{"compound": "beta-gallium oxide", "space_group": "C2/m, no. 12", "system": "Li–Ca complex (Li(Ga)–Ca(Ga)), charge -2, spin 1/2, on the Ga site with 4 O at a mean 1.84 Å and the Ga site with 6 O at a mean 2.00 Å, about C1 symmetry, nucleus: Ga with 4 O at 1.78 to 1.89 Å, 3.01 Å from the atom with the most spin", "method": "r2SCAN on HSE06 geometries", "remark": "the isotropic part lacks core polarization; in a test radical the isotropic part was over 25% off the all-electron value", "gallium-69 contact hyperfine constant [MHz]": -15.0, "anisotropic part (A∥ − a_iso)/2 of the ⁶⁹Ga hyperfine interaction [MHz]": 0.59}
{"compound": "wurtzite gallium nitride", "space_group": "P63mc, no. 186", "system": "Be–B complex (Be(i)–B(Ga)), charge +1, spin 1/2, about Cs symmetry, nucleus: Ga with 4 N at 1.93 to 1.95 Å, 4.81 Å from the atom with the most spin, mean of 2 alike", "method": "DD-PBE0 on HSE06 geometries", "remark": "this charge is never the stable one; the isotropic part lacks core polarization", "gallium-69 contact hyperfine constant [MHz]": 48.7, "anisotropic part (A∥ − a_iso)/2 of the ⁶⁹Ga hyperfine interaction [MHz]": 2.18}